Simulation summary

Calculations on Zr5MoRh4 (P4/mmm) with PET-OMAD-S (machine-learned potential) yield a VRH shear modulus G of 41.18 GPa, a VRH Young's modulus of 113.8 GPa, a stiffness matrix element C11 of 205.2 GPa, a stiffness matrix element C12 of 155.3 GPa, a stiffness matrix element C13 of 122.7 GPa and a stiffness matrix element C33 of 232.2 GPa.
Calculations on an In-on-Cd substitution (site 2 of 2) in Hg2Cd3Se5 (Cm) (on 1 of 9 sublattice sites) with r2SCAN meta-GGA yield a ΔE_sub of 0.47 eV.
Calculations on a (100) film of Ta4Rh5 (about 8 Å thick ({110} on the underlying cubic axes), with Cu for the outermost Rh) with r2SCAN meta-GGA yield a near-Fermi-level density of states (DOS, window half-width ≈ 0.2 eV) of 0.701 states/eV per atom.
Calculations on a neutral In vacancy (7-fold site) in In4Rh3 (R-3m) (supercell size: 28 atoms, chemical potential limit: Rh-rich) with BEEF-vdW (remark: doubtful: it includes the strain energy of another functional's geometry) yield a formation energy E_f of 1.47 eV.
With N12, we obtain for LaLuCu2O5 (Cm) (remark: doubtful: it includes the strain energy of another functional's geometry) a ΔH_mix relative to La2Cu2O5 (C2/m) and Lu2Cu2O5 (C2/m) of 11.52 meV per atom.
With r2SCAN+D3(BJ)-ATM, we obtain for Te substituting for I in Rb2N3I (P4/mbm) (1 in 8) a calculated largest eigenvalue gap in the neighborhood of the Fermi level of 3.246 eV and a calculated electronic gap between occupied and empty levels of 0.692 eV.
Calculations on a neutral S vacancy (site 1 of 3) in Zn5MgS3Te3 (P3m1) (cell size N_atoms = 36) with HSE06 hybrid DFT yield a calculated largest eigenvalue gap in the neighborhood of the Fermi level of 1.374 eV and a calculated electronic gap between occupied and empty levels of 1.374 eV.
With HSE12s, we obtain for the (10-10) surface of In3Pd2PtY3 (P-62m) (film 13.1 angstroms in thickness) (remark: doubtful: it includes the strain energy of another functional's geometry) a surface formation energy of 1.32 J/m².
Calculations on the (11-20) surface of PtY2Te (R3m) (film 12.4 angstroms in thickness) with r2SCAN meta-GGA yield a mean nearest-neighbor separation of 2.845 Å, a geometric slab thickness excluding atomic radii of 10.92 Å and a minimum interatomic distance of 2.677 Å.
Calculations on the (001) surface of TaSc8 (I4/mmm) (film 6.7 angstroms in thickness) with HSE03 yield a workfunction of 3.16 eV.
Calculations on a Pb-on-Pt substitution in Pt3Co (Pm-3m) (on 1 of 24 sublattice sites) with DFT (PBEsol) yield a near-Fermi-level density of states (DOS, window half-width ≈ 0.4 eV) of 1.295 states/eV per atom, a spin polarization P close to the Fermi level of -47.13 %, a total spin magnetic moment of the cell of 21.49 Bohr magnetons and a highest spin moment of any atom of 1.921 Bohr magnetons.
Calculations on the (010) surface of Sr4SbBr5 (C2/m) (film 4.6 angstroms in thickness) with r2SCAN meta-GGA yield a calculated electronic band gap of 2.00 eV.
Calculations on a neutral P vacancy (site 6 of 6) in Al2Ga3InP6 (Pmm2) (cell size N_atoms = 24) with r2SCAN meta-GGA yield a calculated largest eigenvalue gap in the neighborhood of the Fermi level of 0.550 eV and a calculated electronic gap between occupied and empty levels of 0.000 eV.
With r2SCAN+SOC, we obtain for the (100) surface of VPt2Pd6 (Fmmm) (3.8 Å film) (remark: doubtful: it includes the strain energy of another functional's geometry) a surface formation energy of 1.87 J/m².
Calculations on a Ge-on-B substitution in Ca3BSbO3 (P6_3/mmc) (on 1 of 6 sublattice sites) with PET-OMat-S (machine-learned potential) yield a ΔE_sub of 3.52 eV.
With HSE06 hybrid DFT, we obtain for a Fe-on-Mg substitution in γ-Mg2GeO4 (on 1 of 16 sublattice sites) a ΔE_sub of 2.51 eV.